Ag2As2CdHgS6 (space group P1, #1) / DFT-PBEsol / enthalpy of formation: -0.22 eV/atom
CuGa3La (space group I4mm, #107), neutral missing La atom (VLa), 25-atom cell, from the pure elements / optB88-vdW (remark: doubtful: it includes the strain energy of another functional's geometry) / E_f: 3.89 eV
L10 CuNi, (110)-oriented surface, 14.0 Å film / MACE-MPA-0 (machine-learned potential) / γ_surf: 1.86 J/m^2
B1 BrNa, (110)-oriented surface, 8.4 Å film / DFT-PBE / ionization energy: 6.03 eV
Ga3Al2AsSb4 (space group Cm), (010) surface, 6.4 Å film / SCAN / work function φ: 4.94 eV
FeCo2 (space group P-6m2), (11-20) surface, 6.1 Å film / DFT-PBEsol / magnetic moment: 2.03 μ_B/atom
In3GaSe4 (space group Pm), sheet, 1 layer / PBE+D3(BJ) / energy of cleavage: 0.30 J/m^2
NbNiSi (space group F-43m, #216), (110)-oriented surface, 6.0 Å film / DFT-PBEsol / work function φ: 4.59 eV
In4Ga2P3As3 (space group P3m1), Se substituting for P (site 2 of 3), 1 in 9 / DFT-PBEsol / calculated electronic gap between occupied and empty levels: 0.000 eV
KSrNbPO6 (space group F-43m), Ta substituting for Nb, 1 in 4 / DFT-PBEsol / D(E) averaged from about 0.4 eV below to about 0.4 eV above EF: 0.370 states/eV per atom
ZrSe3 (space group P21/m), sheet, 1 layer / r2SCAN+rVV10 / ionization energy: 5.53 eV
Pb3Se4Sn (space group Pm-3m, #221), neutral missing Sn atom (VSn), 32-atom cell, from the pure elements / AM05 (remark: doubtful: it includes the strain energy of another functional's geometry) / E_f: 1.34 eV
C2CaCdO6 (space group R-3, #148) / B3LYP (remark: doubtful: it includes the strain energy of another functional's geometry) / energy relative to the composition-weighted average of CaCO3 and CdCO3 in their R-3c forms: -0.314 meV/atom
Cl3Hg2P3Zr2 (space group C2/m, #12) / PBE+D3(BJ) / mean atomic volume: 22.6 Å³/atom
CdMg2ZnS2Se2 (space group Cmm2) / DFT-PBEsol / mean Mg–neighbor distance (4 nearest neighbors): 2.503 Å
Al2C3Cs3Nb (space group P-62m, #189) / PET-OMat-S (machine-learned potential) / mean atomic volume: 22.7 Å³/atom
N5Nb2Ta2Ti (space group I4/mmm, #139), neutral missing N atom (VN) (next to 1 Nb, 4 Ta and 1 Ti), 50-atom cell, from the pure elements / DFT-PBEsol / E_f: 1.14 eV
In2SSe (space group Pmn2_1, #31) / HSE06@PBE / calculated direct gap Eg,dir: 2.161 eV
N2SiZn (space group R3m, #160), (11-20)-oriented surface, 4.6 Å film / DFT-PBEsol / electron affinity χ: 4.54 eV
GeSnTe2 (space group R3m, #160) / DFT-PBEsol / mean atomic volume: 28.6 Å³/atom
Co6Pd (space group C2/m) / DFT-PBEsol / enthalpy of formation: 0.06 eV/atom
PbGeO3 (space group C2/m), neutral O vacancy (next to 2 Ge), 30-atom cell, from the pure elements / DFT-r2SCAN (remark: doubtful: it includes the strain energy of another functional's geometry) / E_f: 4.20 eV
BiBr2F2Na (space group P4mm, #99), neutral missing Na atom (VNa), under +2% of biaxial strain in the (001) plane, 24-atom cell / HSE03 / calculated max. energy gap near EF: 2.170 eV / calculated electronic gap between occupied and empty levels: 0.000 eV / total spin moment per cell: 0.997 Bohr magnetons / largest atomic spin magnetic moment: 0.167 Bohr magnetons
InN4Sc3 (space group I4/mmm, #139), neutral missing Sc atom (VSc) (site 1 of 2), 32-atom cell, from the pure elements / SevenNet-0 (machine-learned potential) / E_f: 7.50 eV
HfO4Zr (space group Pmmn, #59), (010)-oriented surface, 3.6 Å film / DFT-PBE / γ_surf: 0.80 J/m^2
B12Zr (space group Fm-3m, #225), (001)-oriented surface, 3.7 Å film / DFT-PBEsol / γ_surf: 3.89 J/m^2
MoO2, (100) film, about 9 Å thick, with S for the outermost O / DFT (LDA) / D(E) averaged from about 0.2 eV below to about 0.2 eV above EF: 0.732 states/eV per atom / spin polarization near the Fermi level: 2.98 % / largest atomic spin magnetic moment: 0.950 Bohr magnetons
CoFe (space group Cmmm, #65) / DFT (LDA) / magnetic moment: 2.21 μ_B/atom [experiment: CoFe (ordered CsCl type, Pm-3m): saturation moment per atom = 2.5 μB (298 K, atomically ordered, approximate value)]
B2S2Te, neutral Te vacancy in a sheet, 35-atom cell, from the pure elements / DFT-PBE / E_f: 0.16 eV
LiH (space group Fm-3m), (110) surface, 7.0 Å film / PBE+D4 / γ_surf: 0.92 J/m^2
MgO2Zn (space group Cm, #8), Mn-on-Mg substitution (MnMg) (site 1 of 2), 1 in 9 / DFT-HSE06 / calculated max. energy gap near EF: 2.546 eV / calculated electronic gap between occupied and empty levels: 2.546 eV / total spin moment per cell: 5 Bohr magnetons / largest atomic spin magnetic moment: 4.499 Bohr magnetons [experiment: Mg0.5Zn0.5O (alloy): band gap = 4.5 eV (film)]
CHf2NZr (space group R3m, #160), (11-20)-oriented surface, 4.9 Å film / DFT-r2SCAN / ⟨dNN⟩: 2.113 Å / extent of the slab's atomic coordinates along the surface normal: 3.265 Å / smallest interatomic separation: 1.990 Å